First-principles data

crystal  symmetry  system  method  result
Ta3Nb2C5  Immm, no. 71  biaxially strained by +2.25% in the (010) plane  DFT (r2SCAN)  longest distance from Nb to its first shell of neighbours 2.306 Å; strain normal to the (010) plane -0.722 %
ScNb2O6  P21, no. 4  +2% strain applied along the [100] axis  DFT (r2SCAN)  longest distance from Nb to its first shell of neighbours 2.080 Å; mean transverse strain -0.764 %
NbW  Amm2, no. 38  -1.6% strain applied along the [001] axis  DFT (r2SCAN)  longest distance from Nb to its first shell of neighbours 3.278 Å; mean transverse strain 0.643 %
NbPd2  Immm, no. 71  -  DFT (r2SCAN)  longest distance from Nb to its first shell of neighbours 2.831 Å
NbRu3O8  C2/m  at 20 GPa  DFT (r2SCAN)  longest distance from Nb to its first shell of neighbours 1.969 Å; change in volume -7.402 %
Ti4NbW3Cu4  P-1, no. 2  under 10 GPa pressure  DFT (r2SCAN)  longest distance from Nb to its first shell of neighbours 3.134 Å; change in volume -4.878 %
Hf2NbSnS8  P2/m, no. 10  -1% strain applied along the [001] axis  r2SCAN+D3(BJ)  longest distance from Nb to its first shell of neighbours 2.495 Å; mean transverse strain 0.236 %
NbMoTe4  Amm2  +0.8% uniaxial strain along [100]  r2SCAN+rVV10  longest distance from Nb to its first shell of neighbours 2.796 Å; mean transverse strain -0.268 %